DFT results

InAl4P4N in Imm2 / r2SCAN meta-GGA / CBM effective mass 0.40 mₑ
KAu2PSe4 in I222 / WC / CBM effective mass 0.68 mₑ
RbCrS2O8 in P-3 / HSE06 hybrid DFT (remark: doubtful) / CBM effective mass 7.23 mₑ
MgBi2O4 in C2/m / DFT (PBEsol) (remark: doubtful) / CBM effective mass 0.69 mₑ
Ga2Te5 in I4/m, +3% uniaxial strain along [100], other dimensions held / DFT-LDA (remark: doubtful) / CBM effective mass 0.19 mₑ
NaLa2O3H in Immm / r2SCAN+rVV10 / CBM effective mass 0.86 mₑ
Pb2ZrO2Se2 in I4/mmm / optB88-vdW / CBM effective mass 0.31 mₑ
Mg2GeO4 in Cmc21 / r2SCAN meta-GGA / CBM effective mass 0.35 mₑ
ordered Mg0.4Hg0.2Zn0.4Te in R3m / r2SCAN meta-GGA / CBM effective mass 0.10 mₑ
C4H4TlI3N2 in P-1, at a pressure of 4 GPa / r2SCAN+D3(BJ) (remark: doubtful) / CBM effective mass 0.86 mₑ
Li2TlAsS4 in I-42m / r2SCAN meta-GGA (remark: doubtful: two programs disagree under PBEsol) / CBM effective mass 0.99 mₑ
Hf2Pd2GaBi in P-4m2 / r2SCAN meta-GGA (remark: doubtful: the gap is so narrow that the bands may be inverted) / CBM effective mass 0.39 mₑ
C2N2S2Se in Pnma, at a pressure of 1 GPa / HSE06+D3(BJ) / CBM effective mass 0.73 mₑ
Ba2PbAsBi in Cmc21 / EV93 (remark: doubtful: the gap is so narrow that the bands may be inverted) / CBM effective mass 1.26 mₑ
CaBiSe2F in P4/nmm / r2SCAN meta-GGA / CBM effective mass 0.17 mₑ
ordered K0.5Li0.5Sn2Cl5 in I422 / r2SCAN meta-GGA (remark: doubtful) / CBM effective mass 0.54 mₑ
Hg3AsCl3 in Pm / revTPSS / CBM effective mass 0.11 mₑ
CsRbWO4 in I-4 / DFT-LDA / CBM effective mass 0.51 mₑ
AgAlS2 in P3m1, strained +3% in shear between [1-100] and [0001] / HSE06 hybrid DFT / CBM effective mass 0.22 mₑ
Ca2TiO3F2 in P4/nmm / DFT (PBEsol) / CBM effective mass 0.82 mₑ
Sc4In3N7 in I4/mmm / WC / CBM effective mass 0.29 mₑ
C16H4F6P2O2 in P-1 / DFT (PBEsol) / CBM effective mass 3.27 mₑ
C6H18Si2S in C2/c / r2SCAN+rVV10 / CBM effective mass 0.52 mₑ
AlGeTe3 in P-31m / rMS-RPBEl / CBM effective mass 0.28 mₑ
LiTiIrSn in F-43m, on the lattice of LiHfIrSn / mTASK / CBM effective mass 1.69 mₑ
In2S2Se in R-3m / r2SCAN+D4 / CBM effective mass 0.25 mₑ
Li2PbGeSe4 in I-42m / mBEEF (remark: doubtful: it relaxed to a cell whose proportions differ from the given one's by over 8%) / CBM effective mass 0.46 mₑ
MgAg2SiTe4 in I-42m, -0.5% uniaxial deformation along [110] / DFT (PBEsol) / CBM effective mass 0.09 mₑ
BaZnO2 in P3121, +2% uniaxial strain along [0001] / DFT (PBEsol) / CBM effective mass 0.38 mₑ
Nb2O5 in C2/m, strained +1.12% in shear between [100] and [010] / DFT (PBEsol) / CBM effective mass 0.72 mₑ [measured: unstrained Nb2O5 (phase not stated): electron mass 3 m_e (density-of-states)]
h-WO3 in P6/mmm / r2SCAN meta-GGA / CBM effective mass 0.28 mₑ [measured: WO3 (P21/c): electron mass 0.9 m_e (298 K, approximate value)]
ordered K0.5Na0.5TlCl4 in I-4 / r2SCAN meta-GGA / CBM effective mass 0.59 mₑ